Calculated properties

Task: estimate the optB86b-vdW on r²SCAN geometries result for Cr impurity in dimolybdenum carbide in Pbcn (Δμi ≤ 0 and vacancy E_f ≥ 0 as the only bounds on the rich limits, no limits from other compounds) (remark: the same calculation in r2SCAN missed its lab check).
Answer: equilibrium activation energy for diffusion by the Mo vacancy mechanism, relative to its most stable site (Mo-rich limit) 5.28 eV and activation energy for Mo-vacancy-mediated diffusion at equilibrium under C-rich conditions, referenced to the most stable site 5.00 eV

Q: What does PBEsol on r²SCAN geometries give for Rh impurity in trimolybdenum silicide in Pm-3n (Δμi ≤ 0 and vacancy E_f ≥ 0 as the only bounds on the rich limits, no limits from other compounds) (remark: the same calculation in r2SCAN missed its lab check; this route is in doubt)?
A: The equilibrium activation energy for diffusion by the Mo vacancy mechanism, relative to its most stable site (Mo-rich limit) is 5.29 eV and the activation energy for Mo-vacancy-mediated diffusion at equilibrium under Si-rich conditions, referenced to the most stable site is 4.02 eV.

Q: What does RPBE on r²SCAN geometries give for Mg impurity in Mo-Al compound Mo3Al in Pm-3n (Δμi ≤ 0 and vacancy E_f ≥ 0 as the only bounds on the rich limits, no limits from other compounds) (remark: the same calculation in r2SCAN missed its lab check; this route is in doubt)?
A: The equilibrium activation energy for diffusion by the Mo vacancy mechanism, relative to its most stable site (Mo-rich limit) is 6.49 eV and the activation energy for Mo-vacancy-mediated diffusion at equilibrium under Al-rich conditions, referenced to the most stable site is 5.31 eV.

Task: estimate the optB86b-vdW on r²SCAN geometries result for Cr impurity in molybdenum disilicide in I4/mmm (Δμi ≤ 0 and vacancy E_f ≥ 0 as the only bounds on the rich limits, no limits from other compounds) (remark: the same calculation in r2SCAN missed its lab check; may not be converged with the cell's size; this route is in doubt).
Answer: equilibrium activation energy for diffusion by the Mo vacancy mechanism, relative to its most stable site (Mo-rich limit) 9.52 eV and activation energy for Mo-vacancy-mediated diffusion at equilibrium under Si-rich conditions, referenced to the most stable site 8.15 eV